DFT results

## Hg4ZnTe5 in I-4m2, (100) surface, 7.0 Å film
DFT (LDA) results
remark: doubtful: it includes the strain energy of another functional's geometry
γ_surf: 0.28 J m-2

## Ta4C5 (001) surface in I4/m, 6.6 Å thick layer
DFT-PBE results
γ_surf: 1.47 J m-2

## FeNi3 (100) surface in Pmmn, 8.0 Å thick layer
PET-OMat-S (machine-learned potential) results
γ_surf: 2.06 J m-2

## Al3Cu (010) surface in C2/m, 5.6 Å thick layer
DFT-PBEsol results
γ_surf: 1.16 J m-2

## MgHg2 in I4/mmm, (100) surface, 3.9 Å film
DFT-PBE results
γ_surf: 0.44 J m-2

## SnAl2CdSb4 (010) surface in Cm, 9.0 Å thick layer
vdW-DF results
remark: doubtful: it includes the strain energy of another functional's geometry
γ_surf: 0.44 J m-2

## Ca2Ge2Se3Te3 (010) surface in Cm, 4.8 Å thick layer
DFT-PBEsol results
γ_surf: 0.25 J m-2

## ZnCuS2 (11-20) surface in P3m1, 5.5 Å thick layer
DFT-PBEsol results
γ_surf: 0.60 J m-2